Computed values

Calculations on an Al-terminated Ni2Al3(10-11) slab with adsorbed Me-amd (1.21 nm² cell, Me-amd: N,N'-dimethylacetamidinate) with optB88-vdW//rev-vdW-DF2 (remark: not checked against measurements) yield an average formation energy ΔE_form per adsorbed species at 0.8 adsorbates/nm², with gaseous CH4, NH3 and H2 as references of 1.67 eV, an average formation energy ΔE_form per adsorbed species at 1.7 adsorbates/nm², with gaseous CH4, NH3 and H2 as references of 1.69 eV, an average formation energy ΔE_form per adsorbed species at 2.5 adsorbates/nm², with gaseous CH4, NH3 and H2 as references of 1.75 eV, an average formation energy ΔE_form per adsorbed species at 3.3 adsorbates/nm², with gaseous CH4, NH3 and H2 as references of 1.99 eV and an average formation energy ΔE_form per adsorbed species at 4.1 adsorbates/nm², with gaseous CH4, NH3 and H2 as references of 2.61 eV.

Calculations on CH3CH(CH2)CH3/θ-CuAl2(101) (Al/Cu-terminated) (1.41 nm² cell) with RPBE//rev-vdW-DF2 (remark: not checked against measurements; at best metastable in rev-vdW-DF2; may be far too high, as forms that rebuild the surface were set aside) yield an average formation energy per adsorbate at a coverage of 7.1 nm⁻², relative to gas-phase CH4 and H2 of 6.04 eV.

Calculations on adsorbed oxygen atoms on the Al-terminated D0₂₃-ZrAl3(110) surface (1.47 nm² cell) with r²SCAN+rVV10//rev-vdW-DF2 (remark: not checked against measurements; the surface itself rearranges; lies above a mixture of thinner and denser layers in rev-vdW-DF2) yield an integral formation energy per adsorbate at 8.2 nm⁻², referred to gaseous O2 of -4.53 eV, an integral formation energy per adsorbate at 12.2 nm⁻², referred to gaseous O2 of -4.57 eV and an integral formation energy per adsorbate at 16.3 nm⁻², referred to gaseous O2 of -4.66 eV.

With optB88-vdW//rev-vdW-DF2, we obtain for a methylcyclopentadienyl (MeCp) adlayer on the (100) face of iridium (1.86 nm² cell) (remark: not checked against measurements) an average formation energy per adsorbate at a coverage of 0.5 nm⁻², relative to gas-phase CH4 and H2 of 3.39 eV, an average formation energy per adsorbate at a coverage of 1.1 nm⁻², relative to gas-phase CH4 and H2 of 3.45 eV, an average formation energy per adsorbate at a coverage of 1.6 nm⁻², relative to gas-phase CH4 and H2 of 3.49 eV, an average formation energy per adsorbate at a coverage of 2.1 nm⁻², relative to gas-phase CH4 and H2 of 3.53 eV and an average formation energy per adsorbate at a coverage of 2.7 nm⁻², relative to gas-phase CH4 and H2 of 3.63 eV.